At the transition-state theory on optB88-vdW//r2SCAN+rVV10 level, the reaction O-H* + SiH3Cl → O-SiH3* + HCl on a-SiO2 with a surface OH coverage of 4.1 per nm² (A = 1.45 nm², P = 10 Pa) (remark: r2SCAN+rVV10 missed its lab check on sticking probabilities; one patch of a glass that a learned potential made; the adsorbed and transition states count from slightly different forms of the surface; the reference surface relaxed to a lower form; the slab has a lower form) shows a Arrhenius activation energy of the reaction from the adsorbed state (250 °C) of 1.09 eV and a log10 of the rate constant of the reaction from the adsorbed state in s⁻¹ (250 °C) of 0.9. At the transition-state theory on rev-vdW-DF2//r2SCAN+rVV10 level, the reaction O-H* + MoCl5 → O-MoCl4* + HCl at a full inhibitor layer of (dimethylamino)trimethylsilane (bound by SiMe3(NMe2) + H* → SiC3H9* + C2H7N; 2.0 per nm²), less one molecule per cell, on β-Si3N4(0001) surface with OH and NH densities of 6.0 and 6.0 nm⁻², respectively (A = 1.50 nm², P = 10 Pa) (remark: not checked against measurements; from a constrained structure, not a true saddle; the slab has a lower form; with estimated vibrations) shows a Arrhenius activation energy of the reaction from the adsorbed state (400 °C) of 1.11 eV, a log10 of the rate constant of the reaction from the adsorbed state in s⁻¹ (400 °C) of 4.9, a log10 of the reverse rate constant in s⁻¹ (400 °C) of 7.8 and a log10 of the reaction probability per collision (400 °C) of -4.1. According to transition-state theory on rev-vdW-DF2//r2SCAN+rVV10, the reaction MoO2Cl2 → MoO2Cl* + Cl* at a full inhibitor layer of butanethiol (bound by BuSH → C4H9S* + H*; 0.8 per nm²) on bare a-HfO2 (A = 1.19 nm², P = 10 Pa) (remark: not checked against measurements; an unconfirmed saddle; one patch of a glass that a learned potential made; with estimated vibrations) has a Arrhenius activation energy of the reaction from the adsorbed state (400 °C) of 1.05 eV, a log10 of the rate constant of the reaction from the adsorbed state in s⁻¹ (400 °C) of 5.4, a log10 of the reverse rate constant in s⁻¹ (400 °C) of 4.5 and a log10 of the forward rate per site in s⁻¹, ignoring the reverse reaction (400 °C) of 4.1. According to transition-state theory on rev-vdW-DF2//r2SCAN+rVV10, the reaction MoCl5 → MoCl4* + Cl* at a full inhibitor layer of hexanethiol (bound by HexSH → C6H13S* + ½ H2; 6.1 per nm²) on bare W(110) surface (A = 1.48 nm², P = 10 Pa) (remark: not checked against measurements; each molecule is taken to wait as the bound ion; from a constrained structure, not a true saddle; the adsorbed precursor is ionized, so this holds only at about one per cell; the inhibitors move aside, over an unknown barrier; the top may be a constrained point on the way into the layer; with estimated vibrations) has a Arrhenius activation energy of the reaction from the adsorbed state (400 °C) of 4.07 eV and a log10 of the rate constant of the reaction from the adsorbed state in s⁻¹ (400 °C) of -18.3.